According to r²SCAN, Si migration along the Ti-terminated Ir(111)/TiN(111) coincidence interface (matched at 16:13 surface cells, rotated by 13.9°, TiN strained by 0.8% and 0.8%) (remark: this method missed its lab check; an idealized interface; metastable, as the host can rebuild around the defect) has a segregation energy from the energetically most favorable site in bulk iridium (negative if exothermic) of -0.07 eV.
According to r²SCAN+rVV10, an α-In$_2$Se$_3$-type monolayer of GaInSe$_3$ (Se-Ga-Se-In-Se from the bottom) (the polar form is the one with its fourfold metal below, uniform polarization reversal at fixed lattice, starting with the fourfold metal below and sixfold above, s is the path length over all atoms) (remark: not checked against measurements) has a middle-anion height above the mean metal plane at s = 4.48 Å of -0.47 angstrom.
At the HSE06 level, As incorporated in place of trivalent Si (bonded to three C) near the interface between SiO$_2$ and basal-plane 4H-SiC (0.8 Å into the 4H-SiC from interface 1, the Si face, (0001), of 4H-SiC against SiO2) (remark: one site in one model; one charge is only metastable; this method missed its lab check) shows an E(+2/+1) − E$_V$ in terms of the 4H-SiC valence band edge of -0.38 eV.
According to HSE06 on r²SCAN geometries, an In atom (bonded to 5 O; 2.96 Å from the defect) at an O vacancy holding one H (charge +1; as H on metal; the missing O was bonded to 1 In, 1 Ga and 1 Zn; nearest metals Zn at 1.9 Å, In at 2.2 Å, In at 3.0 Å, Zn at 3.1 Å and Zn at 3.1 Å) in amorphous In-Ga-Zn oxide (In:Ga:Zn = 2:1:3) (remark: such values missed their lab check, which had only other elements; a learned potential made the glass; includes a lasting rearrangement of the glass) has a quadrupole coupling constant C_Q of ¹¹⁵In of 256 MHz.
At the optB88-vdW//rev-vdW-DF2 level, CoH(PF$_3$)$_3$* → Co(PF$_3$)$_3$* + H* on Co/Si-terminated CoSi$_2$(110) (remark: the same calculation in rev-vdW-DF2 missed its lab check) shows an activation energy from the adsorbed reactant of 0.28 eV.
At the harmonic transition-state theory on r²SCAN+rVV10//rev-vdW-DF2 level, Ru(CO)$_4$* → Ru(CO)$_3$* + CO* on Ru(0001) precovered with 7.9 O atoms/nm² (1.02 nm² cell) (remark: the same calculation in rev-vdW-DF2 missed its lab check on clean surfaces' barriers; a ligand is bound by another atom than usual) shows a log10 k$_f$(200 °C) in s⁻¹ of 10.5, a log10 k$_f$(300 °C) in s⁻¹ of 10.9 and a log10 k$_f$(400 °C) in s⁻¹ of 11.2.
At the PW6B95-D3(BJ)//ωB97X-D3(BJ) level, the reaction of ReCl$_5$ with SiHCl$_3$ to form Re(SiCl$_3$)Cl$_4$ and HCl in the gas phase (remark: not checked against measurements; strong spin-orbit coupling is left out; an atom bridges the metal and another atom in the product) shows an enthalpy of reaction at 298 K of 40.5 kJ mol⁻¹.
According to transition-state theory on HSE06-D3(BJ)//r²SCAN+rVV10, the etch step (*O)Si(OH)3 + H2O(g) + H2O(g) → *OH + H2O(g) + Si(OH)4(g) (H2O breaking the last Si-O back bond, with a second H2O as the proton's relay; once the site has reacted with 2 H2O) on amorphous SiO$_2$ surface bearing 4.1 OH per square nanometer (at the Si that starts bonded to O at 1.62, O at 1.63, O at 1.63 and O at 1.63 Å, whose 1.63 Å bond breaks, 1.45 nm² cell) (remark: r2SCAN+rVV10 missed its lab check on barriers; one patch of a glass that a learned potential made; one site of one small amorphous model; the products lie above the transition state; the saddle may be that of another motion; the surface is metastable, as it has a lower form) has a log10 of the elementary-step rate constant in s⁻¹ from the adsorbed state at T = 25 °C of -19.3, a log10 of the elementary-step rate constant in s⁻¹ from the adsorbed state at T = 250 °C of -6.2 and a log10 of the elementary-step rate constant in s⁻¹ from the adsorbed state at T = 600 °C of 0.8.
According to HISS, N on O's site next to Ta on Hf's site in monoclinic HfO2 in P21/c (on the O site with 4 Hf neighbours at a mean 2.20 Å, net spin 1 μB at charge +1 and 0 μB at charge 0, in a metastable form at charge +1) (remark: one charge is never the lowest (negative U); such values missed their lab check) has a Franck–Condon relaxation energy in charge state +1 after a vertical transition from charge state 0 of 1.31 eV, a Huang-Rhys parameter for charge state +1, from the relaxed geometry of charge state 0 of 41, a ħω_eff, charge state q = +1, along the +1/0 configuration coordinate of 28 meV, a Franck–Condon relaxation energy in charge state 0 after a vertical transition from charge state +1 of 1.43 eV, a Huang-Rhys parameter for charge state 0, from the relaxed geometry of charge state +1 of 40 and a ħω_eff, charge state q = 0, along the +1/0 configuration coordinate of 31 meV.
At the PBE0-D3(BJ)//ωB97X-D3(BJ) level, gaseous VCpF (name: (cyclopentadienyl)fluorovanadium) (remark: not checked against measurements; a ground state's spin is unsure; the ion is at best metastable) shows a vertical detachment energy of the anion of 0.38 eV.
According to DD-r²SCAN, a complex of Zr replacing Ga and Zn replacing Ga in beta-gallium(III) oxide (in its lowest form at each charge) (remark: its two charges lie on unlike sites or axes; not checked against measurements) has an E(+/0) - E$_{VBM}$ of 1.30 eV, a pressure coefficient of the (+1/0) charge transition level with respect to the valence band edge of -1 meV/GPa and a pressure coefficient of E$_C$ − ε(+1/0) of 45 meV/GPa.
At the rev-vdW-DF2 level, an ordered monolayer of the carboxylic acid C3H6O2 (R-COOH → RCOO* + H*, R = ethyl, H* on a surface anion) on clean rutile TiO$_2$ (110) surface (3.49 molecules per nm², 2 per cell) (remark: sensitive to the slab's thickness; protons moved, so the layer isn't quite the equation's product) shows an average number of bonds to the surface of 1.5 per molecule and an average O–Ti bond length (molecule–surface) of 2.11 angstrom.
According to r²SCAN+rVV10, a free-standing rutile (P42/mnm) SnO$_2$(110) slab with 4 cation layers (2×1 cell, with 2 HF taken up on each face per 43 Å² cell) (remark: not checked against measurements; sensitive to the arrangement of H; the k-mesh can miss a band edge) has an ionisation energy I (mean of top and bottom faces) of 8.67 eV, an E$_{vac}$ − E$_{CBM}$ averaged over both faces of 6.41 eV and a theoretical band gap E$_g$ (counting any surface states) of 2.26 eV.
According to r²SCAN+rVV10, the reaction Al-O + NH3 → Al-NH2 + H-O of one molecule with one Al-O bond in non-crystalline Al$_2$SiO$_5$ (at one 1.8 Å bond picked as typical, with the attacked Al bonded to 4 O, and the leaving O to 1 Si and 2 Al at angles of 92° and 138° to the bond) (remark: this method missed its lab check on reaction energies; a learned potential made the glass; other bonds change too; the search is unsure in glasses with a metal) has a product-state energy with the free molecule plus empty glass as the zero of energy (negative = more stable) of 1.47 eV.
At the HSE06 ΔSCF on r²SCAN+rVV10 geometries level, an O atom (in a molecule with no bond to the surface; bonded to C; one of 6 alike) of intact adsorbed W(CO)6 on amorphous Al2O3 with 7.2 OH per nm² (coverage 0.90 per nm²) (remark: its lab check passed, but had no case like this; one small patch, and a learned potential made the glass; the surface is metastable, as it has a lower form; a bond of the surface opens) shows an O 1s BE (vs. E$_{vac}$ of the adsorbate-free surface, one-point calibration to experiment) of 538.93 eV and a XPS chemical shift of O 1s from the substrate component of 2.93 eV.
At the rev-vdW-DF2 level, the transfer of one iodine atom from AlI$_3$* to the surface, leaving AlI$_2$*, on NiAl(110) (Al/Ni-terminated, 3.2 preadsorbed PF$_3$/nm²) (0.94 nm² cell) (remark: this method missed its lab check on clean surfaces' barriers; it may split as it lands; the saddle has no imaginary mode on a rigid slab; the layer rearranges into a higher form than its reference, and a lower one may exist; an earlier saddle may be higher) shows an activation energy from the adsorbed reactant of 0.03 eV.
According to r²SCAN+rVV10, initially bare GaN(10-10), after adsorbing 8.1 Cl per nm² (0.99 nm² cell) (remark: a rebuilt layer, which a real surface needn't reach) has a mean Bader charge of lifted surface Ga bonded to 2 Cl from the added atoms, before modification of 1.55 e, an average Bader charge after modification on lifted surface Ga bonded to 2 added Cl of 1.68 e, an avg. Ga–N backbond length, pre-modification (only bonds left intact, raised surface Ga with 2 added Cl attached) of 1.895 angstrom and a ⟨d(Ga–N)⟩ after modification (unbroken back bonds, lifted surface Ga bound to 2 added Cl) of 2.085 angstrom.
According to r²SCAN ΔSCF, Al on Si's site next to F on C's site in 4H-SiC in P63mc (4H polytype, charge 0, on the C site with 4 Si at 1.89 Å and the Si site with 4 C at 1.89 to 1.90 Å, atom: F with 1 Si at 1.70 Å and 1 Al at 1.85 Å, part of the defect) (remark: such values missed their lab check, which had only other elements) has a ΔE$_B$(F 1s) relative to F_C (q = +1) of -0.51 eV, an initial-state term of ΔE$_B$(F 1s) (reference: F on the C site, defect charge +1) of -0.74 eV and a final-state relaxation contribution to the F 1s BE shift (reference: F on the C sublattice at charge +1) of 0.23 eV.
According to r²SCAN+rVV10, cubic zinc-blende Zn$_{0.67}$Mg$_{0.33}$O with La substituted on 8.33% of the cation sites and 4.17% of the cation sites left vacant for charge compensation (stress-free, one quasi-random Zn26Mg16La4O48 cell) has a unit-cell volume per cation site of 24.36 Å³.
At the DD-r²SCAN level, a complex of Ta replacing Zr and Ge replacing Zr in monoclinic zirconium dioxide in P2$_1$/c (in its lowest form at each charge) (remark: not checked against measurements) shows a lowest principal value of the defect elastic dipole, q = -1, Fermi energy at the valence-band maximum (expansion positive) of 1.8 eV, a middle eigenvalue of the elastic dipole tensor, charge state -1, E$_F$ at the valence band maximum (positive for lattice expansion) of 3.4 eV and a largest principal elastic dipole component, q = -1, Fermi level referenced to and set at the VBM (positive sign for lattice dilation) of 9.9 eV.
According to RPBE on r²SCAN geometries, Cr replacing Zr in zirconium monocarbide in Fm$\bar{3}$m (remark: not checked against measurements) has a heat of solution of chromium (references: bulk Cr and bulk Zr) of 3.36 eV.
According to r²SCAN+rVV10//rev-vdW-DF2, the CH$_3$CHCHC adsorbate on the Si termination of hexagonal MoSi$_2$(10$\bar{1}$1) (remark: the same calculation in rev-vdW-DF2 missed its lab check) has a formation energy (reference species: CH$_4$(g), H$_2$(g)) of 3.94 eV.
At the ωB97X-D3(BJ) level, the gas-phase ligand exchange Co(acac)2 + AlH(CH3)2 → CoH(acac) + Al(acac)(CH3)2 (acac: acetylacetonate) shows a Co–O bond distance (reacting bond, first reactant) of 1.95 angstrom, a BO_Mayer(Co–O) of the reacting bond in reactant 1 of 0.97, a Co Hirshfeld charge (first reactant) of 0.43 e, a reacting Al-H bond distance in reactant 2 of 1.59 angstrom, a Mayer bond order of the second reactant's reacting aluminum–hydrogen bond of 0.94 and a Hirshfeld atomic charge q(Al) in the second reactant of 0.55 e.
According to PBEsol, a freestanding 3.96-nm-thick (0001)-oriented thin film of cobalt in P6$_3$/mmc (20 atomic layers, 300 K, current along [11-20], by projection on atomic spheres) has a relative contribution of atomic layer 7 from the top to the ballistic conductance of 5.0 %, a relative contribution of atomic layer 8 from the top to the ballistic conductance of 5.0 %, a relative contribution of atomic layer 9 from the top to the ballistic conductance of 5.0 % and a relative contribution of atomic layer 10 from the top to the ballistic conductance of 5.0 %.
At the r²SCAN level, an O vacancy near the interface of SiO2 on Si(001) (model 3) (0.9 Å into the Si from interface 1, total charge 0, reaction: Si-Si + H2O → Si-OH + H-Si) (remark: one path at one site in one model; the bonds that change differ from those named; the reactants have a lower arrangement; only H's modes are counted, with one too many at the saddle; not checked against measurements) shows a zero-point energy contribution to the forward reaction barrier for hydrogen (¹H) of -0.060 eV, a change in forward barrier height due to zero-point energy, deuterated of -0.043 eV, a zero-point energy correction to the reverse barrier for hydrogen of 0.046 eV, a zero-point correction to the reverse barrier with deuterium of 0.033 eV, a zero-point energy correction to the reaction energy, with hydrogen of -0.106 eV and a change in reaction energy due to zero-point energy, deuterated of -0.075 eV.
According to HSE06 ΔSCF on r²SCAN+rVV10 geometries, an F atom (bonded to C; F-C 1.35 Å; one of 5 alike) of intact adsorbed hexafluorobutadiene on bare amorphous InGaZnO4 (coverage 0.86 per nm²) (remark: not checked against measurements; one small patch, and a learned potential made the glass; a bond of the surface opens) has an E$_B$(F 1s) minus mean E$_B$ of the 5 F bonded to C in gaseous C$_4$F$_6$ of -2.10 eV.
According to PBEsol (partly with r²SCAN force constants) + T-matrix and Boltzmann transport, Zr replacing B in cubic boron nitride (neutral, 1 unpaired electron, 1e20 defects/cm³) (remark: the same calculation in r2SCAN missed its lab check; leaves out scattering by the defect's spin or reorientation; from a small supercell, whose images affect the defect strongly; the force constants are rough; sensitive to a small gap between the defect's levels) has an average phonon-defect relaxation rate 1/τ at 3 THz, mass mismatch only of 1.3 ns⁻¹, an average phonon-defect relaxation rate 1/τ at 4 THz, mass mismatch only of 6.0 ns⁻¹, an average phonon-defect relaxation rate 1/τ at 6 THz, mass mismatch only of 130 ns⁻¹, an average phonon-defect relaxation rate 1/τ at 8 THz, mass mismatch only of 520 ns⁻¹, an average phonon-defect relaxation rate 1/τ at 12 THz, mass mismatch only of 78 ns⁻¹ and an average phonon-defect relaxation rate 1/τ at 16 THz, mass mismatch only of 63 ns⁻¹.
At the r²SCAN level, Hf at the Σ3 (111)[1-10] symmetric tilt grain boundary in bcc Mo (substituting on the most open Mo site, one solute atom per 0.69 nm²) (remark: this method missed its lab check) shows an E$_{seg}$ vs. substitutional solute in bulk Mo (E$_{seg}$ < 0: segregation favored) of -0.35 eV.
According to transition-state theory on RPBE with r²SCAN+rVV10's prefactor, a single fluorine atom on the (100) face of gold (remark: the same calculation in r2SCAN+rVV10 missed its lab check on barriers) has a Γ$_{hop}$ per path in the easiest direction at 25 °C of 1.2e+10 s⁻¹, a Γ$_{hop}$ per path in the easiest direction at 100 °C of 4e+10 s⁻¹ and a Γ$_{hop}$ per path in the easiest direction at 250 °C of 1.6e+11 s⁻¹.
According to binary-encounter-Bethe (BEB) theory on G0W0 levels//ωB97X-D3(BJ), gaseous SnCl2(CO) (name: carbonyldichlorotin) (remark: not checked against measurements) has an ionization rate constant K$_{iz}$ for Maxwellian electrons at T$_e$ = 2 eV of 4e-16 m³/s, an ionization rate constant K$_{iz}$ for Maxwellian electrons at T$_e$ = 3 eV of 3.3e-15 m³/s, an ionization rate constant K$_{iz}$ for Maxwellian electrons at T$_e$ = 5 eV of 2.1e-14 m³/s and an ionization rate constant K$_{iz}$ for Maxwellian electrons at T$_e$ = 10 eV of 1.1e-13 m³/s.
According to ωB97M-V//ωB97X-D3(BJ), the gas-phase ligand exchange Rh(EtCp)(cod) + AlCl3 → Rh(cod)Cl + Al(EtCp)Cl2 (cod: 1,5-cyclooctadiene) has an Eckart tunneling correction factor for the highest transition state at 100 °C of 1, an Eckart tunneling correction factor for the highest transition state at 200 °C of 1, an Eckart tunneling correction factor for the highest transition state at 300 °C of 1 and an Eckart tunneling correction factor for the highest transition state at 400 °C of 1.
At the r²SCAN level, vacancy-mediated Ti diffusion in platinum dialuminide in Fm$\bar{3}$m (on Al's site, paired with a vacancy of Al) (remark: not checked against measurements; activation energies built on it missed their lab check) shows a migration energy for three-dimensional diffusion of 1.18 eV and an energy of the highest solute–vacancy exchange transition state above the lowest-energy solute–vacancy pair of 1.05 eV.